Simulation summary

Within HSE06 hybrid DFT, Ge4TeSe3 (space group P63mc) is found to have a calculated VBM–CBM gap of 0.25 eV.
Within r2SCAN+rVV10, AlAs2Ca3LiS2 (space group R3m, #160) is found to have a calculated VBM–CBM gap of 0.79 eV.